Computed values

crystal & space group & case & theory & remark & surface energy σ [J/m²] & experimental value \\
\hline
CoFe5(131) & No. 65 & - & r2SCAN meta-GGA & - & 2.60 & - \\
lithium scandium tetrafluoride(021) & No. 60 & - & r2SCAN meta-GGA & - & 0.58 & - \\
PtCaSb(210) & No. 62 & - & r²SCAN+rVV10 & - & 1.02 & - \\
Ga6MnNd2(111) & No. 225 & - & r2SCAN meta-GGA & - & 1.21 & - \\
ordered FeGa0.2Al0.8(103) & No. 123 & - & r2SCAN meta-GGA & - & 1.73 & - \\
InKTe2(301) & No. 140 & - & r²SCAN+rVV10 & - & 0.38 & - \\
NaLiV2O6 & C2/c & (20-1) surface & r2SCAN meta-GGA & - & 0.45 & - \\
CoFe3(221) & No. 123 & - & r2SCAN meta-GGA & - & 2.80 & - \\
Ca6NbO8 & Fm-3m & (311) surface & r2SCAN meta-GGA & may be polar & 1.09 & - \\
Sb2C4O5F12(010) & No. 15 & - & r²SCAN+D4 & - & 0.10 & - \\
AlFe5Si4(012) & No. 19 & - & r2SCAN meta-GGA & - & 2.06 & - \\
Mn6Co6Ga3Ge & R-3m & (11-23) surface & r2SCAN meta-GGA & - & 1.97 & - \\
diphosphorus tetrachloride(10-1) & No. 2 & - & r²SCAN+rVV10 & - & 0.12 & - \\
diamond (carbon) & - & (311)-oriented surface & r²SCAN+rVV10 & - & 5.08 & C (diamond, Fd-3m): surface energy = 5 J/m² (freshly cleaved, rounded value) \\
ordered MgSe0.8S0.2(103) & No. 71 & - & r²SCAN+rVV10 & - & 0.65 & - \\
Cu6I5Br(10-12) & No. 156 & - & r²SCAN+rVV10 & - & 0.21 & - \\